Calculated properties

RPBE//rev-vdW-DF2 run on HCHO adsorbed on Mo(110) (remark: the same calculation in rev-vdW-DF2 missed its lab check on binding energies) finished: ΔG_ads (harmonic approximation, 200 °C, 10 Pa) = -0.29 eV, ΔG_ads (harmonic approximation, 300 °C, 10 Pa) = -0.03 eV, ΔG_ads (harmonic approximation, 400 °C, 10 Pa) = 0.23 eV
optB88-vdW//rev-vdW-DF2 run on AlH₂Cl adsorbed on the Ir(111) surface (remark: the same calculation in rev-vdW-DF2 missed its lab check on binding energies; a bond is so stretched that an adsorbate may be little more than its pieces) finished: ΔG_ads (harmonic approximation, 200 °C, 10 Pa) = -2.67 eV, ΔG_ads (harmonic approximation, 300 °C, 10 Pa) = -2.42 eV, ΔG_ads (harmonic approximation, 400 °C, 10 Pa) = -2.17 eV
optB88-vdW//rev-vdW-DF2 run on CH₃NH₂ adsorbed on the Ru(101̄1) surface (remark: the same calculation in rev-vdW-DF2 missed its lab check on binding energies) finished: ΔG_ads (harmonic approximation, 200 °C, 10 Pa) = -0.20 eV, ΔG_ads (harmonic approximation, 300 °C, 10 Pa) = 0.04 eV, ΔG_ads (harmonic approximation, 400 °C, 10 Pa) = 0.27 eV
r²SCAN+rVV10//rev-vdW-DF2 run on cyclo[CH(SiH₃)CHCHCHCH] adsorbate on tetragonal MoSi₂(112) with Si termination (remark: the same calculation in rev-vdW-DF2 missed its lab check on binding energies) finished: ΔG_ads (harmonic approximation, 200 °C, 10 Pa) = -0.37 eV, ΔG_ads (harmonic approximation, 300 °C, 10 Pa) = -0.08 eV, ΔG_ads (harmonic approximation, 400 °C, 10 Pa) = 0.20 eV
rev-vdW-DF2 run on CH₃CCH adsorbed on the W(110) surface (remark: this method missed its lab check on binding energies) finished: ΔG_ads (harmonic approximation, 200 °C, 10 Pa) = -3.09 eV, ΔG_ads (harmonic approximation, 300 °C, 10 Pa) = -2.82 eV, ΔG_ads (harmonic approximation, 400 °C, 10 Pa) = -2.55 eV
r²SCAN+rVV10//rev-vdW-DF2 run on Ti(CH3)2Cp2 adsorbed on Si-terminated C49-TiSi2(021) (axes a < c < b) (remark: the same calculation in rev-vdW-DF2 missed its lab check on binding energies) finished: ΔG_ads (harmonic approximation, 200 °C, 10 Pa) = 0.01 eV, ΔG_ads (harmonic approximation, 300 °C, 10 Pa) = 0.30 eV, ΔG_ads (harmonic approximation, 400 °C, 10 Pa) = 0.58 eV
r²SCAN+rVV10//rev-vdW-DF2 run on adsorbed Al(CH₃)I₂ on the Al-terminated γ-TiAl(110) surface (remark: the same calculation in rev-vdW-DF2 missed its lab check on binding energies; some starts fell apart, so it may be short-lived; the slab's lower magnetic state isn't used) finished: ΔG_ads (harmonic approximation, 200 °C, 10 Pa) = -0.66 eV, ΔG_ads (harmonic approximation, 300 °C, 10 Pa) = -0.38 eV, ΔG_ads (harmonic approximation, 400 °C, 10 Pa) = -0.11 eV
optB88-vdW//rev-vdW-DF2 run on CHCCHCO adsorbed on Rh(111) (remark: the same calculation in rev-vdW-DF2 missed its lab check on binding energies) finished: ΔG_ads (harmonic approximation, 200 °C, 10 Pa) = -2.37 eV, ΔG_ads (harmonic approximation, 300 °C, 10 Pa) = -2.05 eV, ΔG_ads (harmonic approximation, 400 °C, 10 Pa) = -1.73 eV
r²SCAN+rVV10//rev-vdW-DF2 run on AlCl₂F adsorbed on the Al-terminated Al₃Ta(110) surface (remark: the same calculation in rev-vdW-DF2 missed its lab check on binding energies) finished: ΔG_ads (harmonic approximation, 200 °C, 10 Pa) = -1.27 eV, ΔG_ads (harmonic approximation, 300 °C, 10 Pa) = -1.01 eV, ΔG_ads (harmonic approximation, 400 °C, 10 Pa) = -0.75 eV
optB88-vdW//rev-vdW-DF2 run on AlI/NiAl(110) with mixed Al/Ni termination (remark: the same calculation in rev-vdW-DF2 missed its lab check on binding energies) finished: ΔG_ads (harmonic approximation, 200 °C, 10 Pa) = -1.12 eV, ΔG_ads (harmonic approximation, 300 °C, 10 Pa) = -0.87 eV, ΔG_ads (harmonic approximation, 400 °C, 10 Pa) = -0.62 eV